First-principles data

DFT-PBE predicts that yttrium at the zirconium position in C15 ZrMo₂ (1 in 8) has an energy of substitution of 0.80 eV.

PET-MAD-S 1.6 (machine-learned potential) gives potassium at the lanthanum position in LaVGe₃ in P6₃/mmc, No. 194 (1 in 6) an energy of substitution of 2.67 eV.

vdW-DF-C09 predicts that Ga substituting for Pt in TiPtS2Se2 in P-3m1 (1 in 4) (remark: doubtful: it includes the strain energy of another functional's geometry) has an energy of substitution of -0.25 eV.

DFT (r2SCAN) gives Zn substituting for Al in In3AlN4 in Pm (1 in 4) an energy of substitution of 4.20 eV.

PET-OMat-S (machine-learned potential) gives antimony at the sulfur position (site 1 of 6) in Cd₅HgS₆ in P3m1, No. 156 (1 in 18) an energy of substitution of 2.38 eV.

MACE-MPA-0+D3(BJ) (machine-learned potential) gives Sb substituting for Se in 2H-WSSe in P63mc (1 in 8) an energy of substitution of 1.60 eV.

DFT-PBEsol predicts that zirconium at the titanium position in half-Heusler titanium nickel tin in F4̄3m, No. 216 (1 in 8) has an energy of substitution of -0.33 eV.

DFT (LDA) gives cadmium at the aluminum position in zincblende aluminum phosphide (1 in 16) (remark: doubtful: it includes the strain energy of another functional's geometry) an energy of substitution of 2.18 eV.

DFT-PBEsol gives Sb substituting for Ge in Ge3SiO8 in R-3 (1 in 6) an energy of substitution of 1.89 eV.

LAK gives phosphorus at the nitrogen position (next to 3 Ti and 3 Zr) in HfZrTiN₃ in P3m1, No. 156 (1 in 12) (remark: doubtful: it includes the strain energy of another functional's geometry) an energy of substitution of 2.96 eV.

DFT-PBEsol predicts that nitrogen at the oxygen position (site 5 of 7) in Na₂Mn₃O₇ in P1̄, No. 2 (1 in 14) has an energy of substitution of 3.58 eV.

PET-OMat-S+D3(BJ) (machine-learned potential) gives chlorine at the sulfur position (site 1 of 5) in Hf₃S₅Se in P3m1, No. 156 (1 in 20) an energy of substitution of -0.36 eV.

DFT-PBEsol predicts that sulfur at the phosphorus position in Al₄PAs₂Sb in Pmm2, No. 25 (1 in 4) has an energy of substitution of 0.30 eV.

MACE-MPA-0+D3(BJ) (machine-learned potential) predicts that aluminum at the germanium position in MgGeP₂ (magnesium germanium phosphide) in Pna2₁, No. 33 (1 in 8) has an energy of substitution of -0.78 eV.

DFT-PBEsol predicts that aluminum at the zinc position (site 5 of 5) in Mg₃Zn₅O₈ in P3m1, No. 156 (1 in 15) has an energy of substitution of -2.59 eV.

DFT-PBEsol predicts that gold at the mercury position in CsCl-type LiHg in Pm3̄m, No. 221 (1 in 16) (remark: doubtful) has an energy of substitution of -0.20 eV.

DFT-PBEsol predicts that gallium at the aluminum position in tetragonal gamma-lithium aluminate (1 in 8) has an energy of substitution of 2.84 eV.

MACE-MPA-0 (machine-learned potential) gives arsenic at the selenium position in Cd₂Hg₂SeTe₃ in P3m1, No. 156 (1 in 4) an energy of substitution of 0.77 eV.

PBE+D3 predicts that Cl substituting for O in montroydite (HgO) in Pnma (1 in 16) (remark: doubtful: it includes the strain energy of another functional's geometry) has an energy of substitution of 0.75 eV.

SevenNet-0 (machine-learned potential) gives scandium at the hafnium position in HfSe₂ (hafnium diselenide) in P3̄m1, No. 164 (under -1.5% of biaxial strain in the (0001) plane, 1 in 9) (remark: doubtful: it includes the strain energy of another functional's geometry) an energy of substitution of -0.17 eV.

PBE+D3(BJ) gives arsenic at the selenium position in β-indium monoselenide in P6₃/mmc, No. 194 (1 in 16) an energy of substitution of 1.60 eV.

SevenNet-l3i5+D3(BJ) (machine-learned potential) predicts that calcium at the potassium position in KMgP in Cmme, No. 67 (under -4.5% of biaxial strain in the (110) plane (on the ordered crystal's own axes), 1 in 8) has an energy of substitution of -0.46 eV.

DFT (r2SCAN) predicts that nitrogen at the carbon position (site 4 of 5) in Al₄HfZrC₅ in R3m, No. 160 (1 in 15) has an energy of substitution of -3.43 eV.

PET-MAD-S 1.6 (machine-learned potential) gives cadmium at the mercury position in BaHg in Pm3̄m, No. 221 (1 in 16) an energy of substitution of 0.44 eV.